Computed values

Calculations on HfZrBiP in P63mc with r2SCAN yield a shear modulus of 68.5 GPa, a Young's modulus of 172 GPa, a Poisson ratio of 0.25, a density of 9.78 g/cm³, a hydrostatic bulk modulus of 116 GPa and a universal anisotropy index of 0.60.

With r2SCAN+U, we obtain for BaVMo2O8 in P-3m1 an electrons per atom (filled shells, O 2p) of 4.8 and a band centre from the valence band top (filled shells, O 2p) of -5.20 eV.

With r2SCAN, we obtain for Co2NiCu in R3m a magnetic moment of 0.0 μB/atom.

Calculations on C16H4F10N4 in P-1 with r2SCAN+rVV10 yield an electron mass (at 6° from b) of 1.7 m_e and an electron mass (at 5° from a) of 4.7 m_e.

Experimentally, HoAl (Pbcm) has a density of 6.892 g/cm³ (X-ray density). Calculations on HoAl in Pbcm with r2SCAN yield a shear modulus of 49.0 GPa, a Young's modulus of 119 GPa, a Poisson ratio of 0.22, a density of 6.97 g/cm³, a hydrostatic bulk modulus of 69.9 GPa and a universal anisotropy index of 0.14.

With r2SCAN, we obtain for YAl3Ge3 in R-3 a bulk modulus of 67 GPa.

Calculations on La2ScHfAs4 in P2/m with r2SCAN yield a colour CIELAB (L*) of 69, a colour CIELAB (a*) of -2, a colour CIELAB (b*) of 1 and a colour CIELAB (C*) of 2.

With r2SCAN+rVV10, we obtain for Y5Ga2Sb2 in Cmce a magnetisation of 0.047 T and a spin polarisation at Fermi level of 76 %.

With r2SCAN, we obtain for Ni6CuGa3 in P21/m a formation energy of -0.3 eV/atom.

Calculations on Na2LiCrH6 in Fm-3m with r2SCAN yield an energy above hull of 0.0 meV/atom, a cohesive energy of 2.43 eV/atom and a density of 1.89 g/cm³.

Calculations on SrZnFe(PO4)2 in P-1 with r2SCAN+U yield an elastic constant (C44) of 47.5 GPa, an elastic constant (C55) of 44.2 GPa, an elastic constant (C66) of 49.1 GPa, an elastic constant (C14) of -3.5 GPa, an elastic constant (C15) of -16.8 GPa and an elastic constant (C16) of 6.9 GPa.

Calculations on Cs5AlH8 in I-4 with r2SCAN + spin-orbit coupling yield a valence spin splitting of 22 meV and a conduction spin splitting of 0.00 meV.